Formula	Symmetry	Functional	Result
HgCu2SiTe3Se	Cm	r²SCAN + SOC	VB spin splitting 16 meV; coefficient α of the SOC-induced valence-band spin splitting 1.0 eV Å; energy separation of the spin-split conduction bands 16 meV; coefficient α of the linear-in-k spin splitting in the conduction band 0.97 eV Å
Pb2RaBrF5	P4/nmm	r²SCAN + SOC	VB spin splitting 0.00 meV; coefficient α of the SOC-induced valence-band spin splitting 0.00 eV Å; energy separation of the spin-split conduction bands 0.00 meV; coefficient α of the linear-in-k spin splitting in the conduction band 0.00 eV Å
Sr3P6O6N8	P-3	r²SCAN + SOC	VB spin splitting 0.00 meV; coefficient α of the SOC-induced valence-band spin splitting 0.00 eV Å; energy separation of the spin-split conduction bands 0.00 meV; coefficient α of the linear-in-k spin splitting in the conduction band 0.00 eV Å
C4H14Cl2N2O6Zn	C2/c	r²SCAN + SOC	VB spin splitting 0.00 meV; coefficient α of the SOC-induced valence-band spin splitting 0.00 eV Å; energy separation of the spin-split conduction bands 0.00 meV; coefficient α of the linear-in-k spin splitting in the conduction band 0.00 eV Å
Hf2ON2	P1	r²SCAN + SOC	VB spin splitting 24 meV; energy separation of the spin-split conduction bands 0.00 meV; coefficient α of the linear-in-k spin splitting in the conduction band 0.07 eV Å
C7H4BrN3O2	P21/c	r²SCAN + SOC	VB spin splitting 0.00 meV; coefficient α of the SOC-induced valence-band spin splitting 0.00 eV Å; energy separation of the spin-split conduction bands 0.00 meV; coefficient α of the linear-in-k spin splitting in the conduction band 0.00 eV Å
TaSc2LiN4	Fmm2	r²SCAN + SOC	VB spin splitting 0.00 meV; energy separation of the spin-split conduction bands 0.00 meV; coefficient α of the linear-in-k spin splitting in the conduction band 0.08 eV Å
ordered Hg0.25Cd0.75F2	Pm-3m	r²SCAN + SOC	VB spin splitting 0.00 meV; coefficient α of the SOC-induced valence-band spin splitting 0.00 eV Å; energy separation of the spin-split conduction bands 0.00 meV; coefficient α of the linear-in-k spin splitting in the conduction band 0.00 eV Å